P-4m2 InGaAs2 (112) [zincblende (110)] deposited on P-3m1 Ba3MgNb2O9 (01-11), lattice match 3 was studied in r²SCAN+rVV10 with HSE06 band edges, where its valence offset (film less substrate) equals 3.29 eV and its conduction offset (film less substrate) equals -0.410 eV.